DFT results

HSE predicts that an Ag interstitial defect in monoclinic zirconia (remark: a lower state may be missing; this method missed its lab check on levels) has a zero phonon line (electron capture at charge +2) of 3.67 eV, a relaxation energy (electron capture at charge +2) of 1.45 eV, a mean phonon energy (electron capture at charge +2) of 60 meV, a classical barrier to nonradiative capture (electron capture at charge +2) of 0.85 eV, an emission peak if radiative (electron capture at charge +2) of 2.22 eV and an emission width at 300 K (electron capture at charge +2) of 0.77 eV.
HSE predicts that a substitutional vanadium impurity at the W site in 2H-tungsten disulfide (space group P6_3/mmc) (remark: this method missed its lab check on levels) has a zero phonon line (electron capture at charge 0) of 1.41 eV, a relaxation energy (electron capture at charge 0) of 0.01 eV, an emission peak if radiative (electron capture at charge 0) of 1.40 eV and an emission width at 300 K (electron capture at charge 0) of 0.05 eV.
r²SCAN with HSE06 band edges gives a substitutional Mo impurity at the Y site in Al3YN4 (space group Cm) (ordered phase of the alloy) a zero phonon line (hole capture at charge +1) of 2.03 eV, a relaxation energy (hole capture at charge +1) of 0.64 eV, a mean phonon energy (hole capture at charge +1) of 79 meV, a lower bound on the Huang Rhys factor (hole capture at charge +1) of 8.1, a classical barrier to nonradiative capture (hole capture at charge +1) of 0.74 eV and an emission width at 300 K (hole capture at charge +1) of 0.56 eV.
HSE predicts that a substitutional Zr impurity at the Al site in Al7GaN8 (space group Cm) (ordered alloy, Wyckoff position 4b, coordinated by 4 N at an average distance of 1.89 Å) (remark: a lower state may be missing; this method missed its lab check on levels) has a zero phonon line (hole capture at charge 0) of 4.52 eV, a relaxation energy (hole capture at charge 0) of 0.77 eV, a mean phonon energy (hole capture at charge 0) of 76 meV, a lower bound on the Huang Rhys factor (hole capture at charge 0) of 10.1, a classical barrier to nonradiative capture (hole capture at charge 0) of 4.59 eV and an emission peak if radiative (hole capture at charge 0) of 3.75 eV.
HSE predicts that a B interstitial defect in ZnSe (zinc selenide) (remark: a lower state may be missing; a charge may not be stable; this method missed its lab check on levels) has a zero phonon line (hole capture at charge 0) of 1.99 eV, a relaxation energy (hole capture at charge 0) of 1.14 eV, an emission peak if radiative (hole capture at charge 0) of 0.85 eV and an emission width at 300 K (hole capture at charge 0) of 0.60 eV.
r²SCAN with HSE06 band edges + a polaron self-interaction correction predicts that a substitutional In impurity at the Hf site in hafnon (hafnium silicate) (remark: this method missed its lab check on levels) has a zero phonon line (electron capture at charge 0) of 6.29 eV, a relaxation energy (electron capture at charge 0) of 1.28 eV, a mean phonon energy (electron capture at charge 0) of 69 meV, a lower bound on the Huang Rhys factor (electron capture at charge 0) of 18.4, a classical barrier to nonradiative capture (electron capture at charge 0) of 4.92 eV and an emission width at 300 K (electron capture at charge 0) of 0.75 eV.
DD-RSH-CAM gives a substitutional Ir impurity at the Ge site in zinc-blende GeSi (remark: not converged with the cell's size) a zero phonon line (hole capture at charge -1) of 0.69 eV.
DD-RSH-CAM predicts that a substitutional Ba impurity at the Hf site in monoclinic hafnium oxide (space group P2_1/c) has a zero phonon line (electron capture at charge -1) of 4.49 eV, a relaxation energy (electron capture at charge -1) of 1.64 eV, a mean phonon energy (electron capture at charge -1) of 69 meV, a lower bound on the Huang Rhys factor (electron capture at charge -1) of 23.6, a classical barrier to nonradiative capture (electron capture at charge -1) of 1.25 eV and an emission peak if radiative (electron capture at charge -1) of 2.86 eV.
DD-RSH-CAM predicts that a substitutional Ba impurity at the Y site in cubic yttrium oxide (at the 8a Wyckoff position with 6 O nearest neighbours, average distance 2.28 Å) (remark: a charge may not be stable; this method missed its lab check on levels) has a zero phonon line (electron capture at charge 0) of 5.10 eV, a relaxation energy (electron capture at charge 0) of 1.33 eV, a mean phonon energy (electron capture at charge 0) of 49 meV, a lower bound on the Huang Rhys factor (electron capture at charge 0) of 27.3, a classical barrier to nonradiative capture (electron capture at charge 0) of 2.68 eV and an emission peak if radiative (electron capture at charge 0) of 3.77 eV.
DD-RSH-CAM gives a substitutional Sr impurity at the In site in InAs (indium arsenide) (remark: this method missed its lab check on levels) a zero phonon line (hole capture at charge -1) of 0.29 eV.
r²SCAN+rVV10 with HSE06 band edges gives a substitutional Ge impurity at the Mo site in 2H-molybdenum diselenide a zero phonon line (electron capture at charge 0) of 0.89 eV, a relaxation energy (electron capture at charge 0) of 0.03 eV and an emission width at 300 K (electron capture at charge 0) of 0.09 eV.
r²SCAN+rVV10 with HSE06 band edges predicts that a substitutional B impurity at the Mo site in 3R-molybdenum disulfide (space group R3m) (remark: this method missed its lab check on levels) has a zero phonon line (electron capture at charge 0) of 1.04 eV, a relaxation energy (electron capture at charge 0) of 0.04 eV and an emission width at 300 K (electron capture at charge 0) of 0.11 eV.